r²SCAN predicts that S at the hcp Ru Σ7(0001) twist boundary (solute concentration per unit boundary area: 0.75 nm⁻²) (remark: this method missed its lab check) has a minimum segregation energy over all sites, relative to the most stable bulk Ru site (negative if bound) of -1.49 eV.
PBEsol gives Ti diffusion along the coincidence interface of Ru(0001) with Si-terminated 3C-SiC(111) (4:3 coincidence cell, rotation angle 30°, SiC strained by 1.4% and 1.4%) (remark: the same calculation in r2SCAN missed its lab check; an idealized interface) an E_segr vs the solute in its ground-state site in bulk Ru (<0 = bound) of -0.95 eV.